Computed values

## atomic H adsorbed on Al/Co-terminated CoAl(110) precovered with 6.6 CH3 per nm², cell cross-section 0.91 nm^2
RPBE//rev-vdW-DF2 results
remark: the same calculation in rev-vdW-DF2 missed its lab check on clean surfaces
formation energy with H2(g) as the reference state: -0.36 eV
ΔΔE_ads vs. clean surface (positive = weaker binding): 0.24 eV

## polar Pca2₁ HfO2 with cation-site Y and anion-site H fractions of 6.25% and 3.12% respectively, at zero stress, single quasirandom Hf30Y2O62H2 supercell without domain walls, tensor axes: 1 long axis, 3 along P (P = 0 in fluorite)
DFT-LDA results
remark: not checked against measurements
piezoelectric charge coefficient (d33): -2.6 pm/V
piezoelectric charge coefficient (d31): -1.1 pm/V
piezoelectric charge coefficient (d32): -1.9 pm/V
piezoelectric charge coefficient (d15): -1.2 pm/V
piezoelectric charge coefficient (d24): 7.2 pm/V
d33,f (clamped film, along c): -3.64 pm/V

## monoclinic hafnium(IV) oxide [P2_1/c], vacant O site next to N on the O site (VO–NO), first O site 3-coordinate by Hf, mean 2.08 Å, second O site 3-coordinate by Hf, mean 2.08 Å, spin-only moments 1 μB (charge +2) and 0 μB (charge +1), charge +1 in a higher-lying local minimum
r²SCAN results
remark: one charge is never the lowest (negative U); such energies were too low in their lab check
vertical photoluminescence energy for electron capture at charge +2: 2.33 eV
Franck-Condon photoionization energy for electron release from charge +1: 4.51 eV

## molybdenum monocarbide [P-6m2], W on the Mo site (WMo)
RPBE on r²SCAN geometries results
remark: not checked against measurements
solution energy of W relative to bulk W and bulk Mo: -0.03 eV

## gas-phase abstraction MoH2(EtCp)2 + OH → MoH2(cyclo[C(CHCH3)CHCHCHCH])(EtCp) + H2O
PW6B95-D3(BJ)//ωB97X-D3(BJ) results
remark: the same calculation in ωB97M-V missed its lab check on transition metals' reaction enthalpies
enthalpy change of the reaction at 298 K: -123.7 kJ/mol

## SiH2Cl2 adsorbed on Co/Si-terminated CoSi(100) precovered with 3.4 CO per nm², 1.17 nm² cell
rev-vdW-DF2 results
net Bader charge of the adsorbate: -0.18 e
adsorption-induced work function shift Δφ: 0.10 eV
largest harmonic frequency of the adsorbed species: 2143 cm⁻¹

## bare Mo(110), C atom (in C8H21N2Si; bonded to 3 H and C; one of 6 alike) of reacted SiH2(NHtBu)2 (split into C8H21N2Si (on Mo) and H (on Mo)), coverage 0.65 per nm²
r²SCAN ΔSCF on r²SCAN+rVV10 geometries results
remark: its lab check passed, but had no case like this; other products may be lower
C 1s core-level binding energy relative to E_F (calibrated against one experimental peak): 284.65 eV

## gallium mononitride, vacant Ga site next to O on the N site (VGa–ON), total spin moment of 2 μB in the 0 charge state and 1 μB in the -1 charge state
HISS results
remark: the spin is unsure; such values missed their lab check
emission bandwidth at 0 K for electron capture by a center of charge 0: 0.45 eV
photoluminescence linewidth at 0 K for recombination of a valence-band hole with the defect in charge state -1: 0.43 eV

## boron nitride [F-43m], H interstitial next to C on the B site (H_i–C_B), charge +1, spin 1/2, about C3v symmetry, nucleus: B with 4 N at 1.54 to 1.62 Å, 2.58 Å from the atom with the most spin, mean of 6 alike
HSE results
remark: in a test radical the isotropic part was over 25% off the all-electron value
¹¹B Fermi contact term A_iso: 3.50 MHz
¹¹B anisotropic hyperfine constant b (A∥ = a + 2b): 1.16 MHz

## amorphous In2O3, O atom (bonded to 4 In; 2.81 Å from the defect) at an O vacancy (charge +2; the missing O was bonded to 4 In; nearest metals In at 2.1 Å, In at 2.1 Å, In at 2.6 Å, In at 3.0 Å and In at 3.5 Å)
r²SCAN results
remark: not checked against measurements; a learned potential made the glass; without the cell's charged background, about 0.2 eV higher per unit of positive charge; with the core hole its sign may differ
O 1s binding energy shift without final-state effects, relative to the O average in the defect-free film: 0.50 eV
initial-state ΔBE(O 1s) vs. the same atom without the defect: 0.22 eV

## SiH4 on acac-precovered Rh(211) (1.7 acac/nm²), 1.78 nm² cell, acac: acetylacetonate
rev-vdW-DF2 results
remark: an adsorbed state may be short-lived; only a state on top of the layer, and a chemisorbed one may have been missed; it may split as it lands
maximum Si–H bond distance in the adsorbate: 1.50 angstrom

## 4H-carborundum [P6_3mc], S on the C site next to Ga on the Si site (SC–GaSi), 4H polytype, charge 0, spin 1/2, on the hexagonal site of C and the hexagonal site of Si, about C1 symmetry, nucleus: Si with 4 C at 1.87 to 1.89 Å, 3.1 Å from the atom with the most spin
r²SCAN on HSE06 geometries results
remark: may not be the lowest state of this charge; the cell is far too small for this state; sensitive to the k-mesh
Voronoi spin population of the atom: 0.016 electrons

## gas-phase dissociative ionization e⁻ + CoCp(NCMe) → CoCp⁺ + MeCN + 2 e⁻, NCMe: acetonitrile
r²SCAN-D4//ωB97X-D3(BJ) results
remark: not checked against measurements; a ground state's spin is unsure
reaction threshold energy from thermochemistry at 0 K: 8.70 eV

## the aqueous reaction HCl + Sc(OH)2(OScCl2(H2O))(H2O) → ScCl3(H2O) + Sc(OH)3(H2O), undissociated molecules at 1 mol/L in pure water, no explicit solvent
ωB97M-V/C-PCM//B3LYP-D4 results
remark: checked against only a few measurements
reaction free energy at 25 °C: 4.1 kJ/mol

## O vacancy in amorphous SiO2 stack with TiN(001) electrodes and 1.7 extra O per nm², interface 2, a-SiO2 side, 6.2 Å from the electrode's surface plane, site bonded to 2 Si, 8.6×10¹³ /cm²
HSE results
remark: one site in one model; not checked against measurements
formation energy with E_F at the electrode Fermi level, relative to O2 molecules: 5.55 eV
scavenging energy of this site's O into the electrode onto an inner N site, the displaced N moving towards or into the interface (negative if favorable): 3.98 eV
scavenging energy for moving this site's O into an existing N vacancy in the electrode (negative = favourable): 1.41 eV
relocation energy of oxygen from this site to the nearest interface (negative if favorable): 1.31 eV

## freestanding (001)-oriented rutile SnO2 (P42/mnm) film 10 cation layers thick, 1 HF adsorbed on each surface per 23 Å² cell
r²SCAN on r²SCAN+rVV10 geometries results
remark: not checked against measurements
γ_surf (mean of both faces, relative to the crystal and free HF at 0 K): 0.56 J m⁻²
0 K formation energy E_f relative to bulk rutile (P42/mnm) and HF(g): 156.6 meV per cation
reaction energy per HF taken up by the bare film (negative if exothermic): -2.225 eV